Computed values

## wurtzite GaN (P63mc), Os on Ga's site, charge +2, spin 1/2, about Cs symmetry, nucleus: Ga with 4 N at 1.91 to 2.05 Å, 3.21 Å from the atom with the most spin, mean of 2 alike
r2SCAN on HSE06 geometries results
quadrupole coupling eQVzz/h of ⁶⁹Ga: 32.8 MHz
net spin on the atom (in its Voronoi cell): 0.012 electrons

## beta-Ga₂O₃, W_Ga, charge +1, spin 1, on the Ga site with 6 O at a mean 2.00 Å, about C1 symmetry, nucleus: Ga with 4 O at 1.82 to 1.86 Å, 3.41 Å from the atom with the most spin
DD-PBE0 on HSE06 geometries results
quadrupole coupling eQVzz/h of ⁶⁹Ga: -22.8 MHz
net spin on the atom (in its Voronoi cell): 0.006 electrons